1. amorphous ZrO2 film on amorphous Al2O3, Zr atom (bonded to 6 O at 2.02 to 2.24 Å; 2.1 Å from the defect's centre; 0.8 Å into the amorphous ZrO2 from the interface) at an O vacancy (charge +2; 1.9 Å into the amorphous ZrO2 from the interface) in a stack: PBEsol ΔSCF on HSE06 geometries (remark: atoms' shifts narrowly missed their lab check; one small model of the interface; includes a wider rearrangement of the stack; atoms move off their sites; the defect has rebonded away from its first site) Zr 3d chemical shift from the average binding energy in the bulk-like region of the amorphous ZrO2 in the absence of the defect 0.63 eV, Zr 3d binding energy shift due to initial-state effects, relative to the line averaged over the interior of the amorphous ZrO2 before the defect is introduced 0.47 eV, final-state contribution to the Zr 3d core-level shift relative to the mean line inside defect-free amorphous ZrO2 0.16 eV
2. amorphous Hf0.5Zr0.5O2 film on amorphous SiO2, Zr atom (bonded to 5 O at 1.94 to 2.25 Å and 1 Si at 2.88 Å; 2.0 Å from the defect's centre; 1.2 Å into the amorphous Hf0.5Zr0.5O2 from the interface) at an O vacancy (charge 0; 0.3 Å into the amorphous Hf0.5Zr0.5O2 from the interface) in a stack: r2SCAN ΔSCF on HSE06 geometries (remark: atoms' shifts narrowly missed their lab check; one small model of the interface) Zr 3d core-level shift relative to the same atom in the defect-free structure -0.29 eV
3. m-zirconium oxide, Ta_Zr–O_i center, charge -1, atom: Zr with 8 O at 2.05 to 2.40 Å, 2.3 Å from the defect: HSE06 ΔSCF on r2SCAN geometries (remark: such values missed their lab check, which had only other elements) Zr 3d core-level shift relative to the perfect crystal -0.25 eV